Computed values

Tl2GeBr3Cl2I (space group Cm, no. 8), in the Cs2GeBr3Cl2I lattice by DFT (PBEsol) (remark: doubtful) => direction-averaged hole mass mh (harmonic mean) 1.036 m_0
cadmium zinc oxide (CdZn7O8) (space group P3m1, no. 156), under biaxial strain of -2% in the (11-20) plane by hybrid DFT (HSE06) => relative change in the (11-20) interplanar spacing 2.307 %
Sc2HfZr2Co2 intermetallic (space group P1, no. 1), +2% uniaxial deformation along [100] by DFT (r2SCAN) => mean atomic volume 20 Å3/atom
Ga4P2AsSb (space group P3m1, no. 156) by GFN1-xTB (tight binding) => wavenumber of the lowest-lying optical phonon at the Brillouin zone centre (negative if imaginary) 31.01 1/cm
Co3Ag2Cu2 intermetallic (space group Cm, no. 8), under 10 GPa by DFT (PBEsol) => electronic density of states near the Fermi level (within about 0.2 eV) 0.865 states/eV per atom, spin polarization near EF -63.51 %, max. atomic spin moment ms 1.567 μB
lanthanum nickel sulfide (La3Ni2S6) (space group I4/mmm, no. 139) by hybrid DFT (HSE06) => calculated band gap 0.0 eV
sodium lithium scandium sulfide (NaLiSc2S4) (space group P3m1, no. 156), under 16 GPa by evGW0@r2SCAN => calculated band gap 2.7 eV
Pt3Ag5 intermetallic (space group R-3m, no. 166) by DFT (r2SCAN) => G_Hill 46.09 GPa, aggregate Young's modulus Y (VRH) 126.1 GPa, elastic constant C11 252.2 GPa, elastic constant C12 131.6 GPa, elastic constant C13 108.8 GPa, elastic constant C33 236.4 GPa
Sc2FeCo3 intermetallic (space group R-3m, no. 166), under biaxial strain of +0.8% in the (0001) plane by TASK => magnetic moment 0.8 μB per atom
Au5Ag4Bi intermetallic (space group P3m1, no. 156) by vdW-DF-C09 => electronic density of states near the Fermi level (within about 0.2 eV) 0.307 states/eV per atom
thallium iron fluoride (TlFeF6) (space group R-3, no. 148) by B3PW91 => max. atomic spin moment ms 4.317 μB
Bi3SbSeTe5 (space group Pm), -0.5% biaxial strain in the (001) plane by MACE-MPA-0+D3(BJ) (machine-learned potential) => E(ε) − E(0) 0.276 meV/atom, average in-plane stress (σxx + σyy)/2 (tensile > 0) -0.275 GPa
PS2 (space group P-3m1, no. 164), in the AsS2 lattice by r2SCAN+D3(BJ) => bulk modulus B 23 GPa
Co3Ga2Zn2 (space group R-3m) by PET-OMat-S (machine-learned potential) => wavenumber of the lowest-lying optical phonon at the Brillouin zone centre (negative if imaginary) 96.28 1/cm
MnCr4Al (space group F-43m) by DFT (r2SCAN) => electronic density of states near the Fermi level (within about 0.2 eV) 0.710 states/eV per atom, spin polarization near EF 29.58 %, max. atomic spin moment ms 3.049 μB
Li8Zn intermetallic (space group I4/mmm, no. 139) by AM05 => ΔHf 0.0 eV per atom
Ir8AgAu (space group P2/m) by r2SCAN+SOC => electronic density of states near the Fermi level (within about 0.2 eV) 0.830 states/eV per atom
YPt2Al (space group P63/mmc) by PET-MAD-S 1.6 (machine-learned potential) => elastic constant C44 53.80 GPa, Poisson's ratio (Hill) 0.300, longitudinal acoustic velocity (polycrystalline average) 4.127 km s⁻¹, aggregate shear-wave velocity VS 2.204 km s⁻¹, ΘD (elastic) 275.7 K
Ca2Au3P (space group R-3m), on the lattice of Ca2Rh3P by hybrid DFT (HSE06) => calculated band gap 0.0 eV
Ti4PdPtNi2Si4 (space group Pm, no. 6) by MACE-MPA-0 (machine-learned potential) => ΔHf -0.7 eV per atom
Sr3Fe2Ge4O14 (space group C2, no. 5) by DFT (r2SCAN) => magnetic moment 0.0 μB per atom
palladium tungsten selenide (Pd3WSe5) (space group R3, no. 146) by M06-SX => electronic density of states near the Fermi level (within about 0.2 eV) 0.249 states/eV per atom
copper gallium germanide (Cu12Ga3Ge) (space group Fmm2, no. 42), under biaxial strain of -0.5% in the (100) plane by DFT (r2SCAN) => lattice parameter along the a axis 8.398 Å, b lattice parameter 10.31 Å, unit-cell edge length c 8.968 Å, D_calc 8.935 g/cc, mean NN distance 2.564 Å, shortest Ga nearest-neighbour distance 2.561 Å
Cd4SnSiO8 (space group P2/m, no. 10), under 4.5 GPa by DFT (PBEsol) => mean atomic volume 12 Å3/atom
Lu6ZnIn2 intermetallic (space group P-62m, no. 189) by DFT (PBEsol) => ΔHf -0.3 eV per atom
Rh6Zn3Al2Ga (space group Cmmm) by GAM => calculated band gap 0.0 eV
AlB2-type titanium diboride by DFT (r2SCAN) => electronic density of states near the Fermi level (within about 0.2 eV) 0.133 states/eV per atom
C18H10Cl2O2S2 (space group P-1), +1.5% uniaxial strain along [100] by rVV10 (remark: doubtful) => CBM effective mass 4.60 m_0
SnGeSc4S8 (space group R3m, no. 160), in the SnGeSc4Se8 lattice by hybrid DFT (HSE06) => CBM effective mass 0.95 m_0
Hf3NbC2Si2 (space group P3m1, no. 156) by optB86b-vdW => electronic density of states near the Fermi level (within about 0.2 eV) 0.464 states/eV per atom
Zn3SiSe2F6 (space group P-3m1), on the lattice of Zn3SiS2F6 by HSE06+D3 => calculated lowest direct bandgap 4.370 eV
GeSb6S10 (space group R-3m, no. 166), under biaxial strain of -1.5% in the (0001) plane by r2SCAN+rVV10 => lattice parameter along the a axis 3.819 Å, unit-cell edge length c 94.29 Å, D_calc 4.701 g/cc, mean NN distance 2.677 Å, shortest Ge nearest-neighbour distance 2.686 Å, maximum distance from Ge to its first-shell neighbors 2.686 Å